DFT results

Co3PtN (Pm-3m, #221) | r²SCAN | largest atomic moment 1.70 μB | magnetisation 1.20 T | size of the spin polarisation at Fermi level 84 % | lead of parallel spins over the best other order 81.4 meV per magnetic atom
LiCuAl2 (Fm-3m, #225) | GGA-PBE | density 3.74 g/cm³ | energy above competing phases 7 meV/atom | cohesive energy 3.19 eV/atom | states at Fermi level 0.22 per eV per atom
LiTlZn2Se4 (I-42m, #121) | r²SCAN+rVV10 | magnetic moment 0.0 μB/atom
ThRu4Sb12 (Im-3, #204) | r²SCAN | magnetic moment 0.0 μB/atom
MnFeMoO6 (I2_12_12_1, #24) | GGA-PBE | volume 38 Å³/atom
Ca2NiSbO6 (P-1) | r²SCAN+U | volume 11 Å³/atom
Li5Ti3O8 (F222), element: Ti | PBEsol+U+V (U and V by linear response) | largest moment of an atom by PBEsol+U+V 0.62 μB
CsMnSe2 (I-4m2, #119) | r²SCAN+rVV10 | volume 30 Å³/atom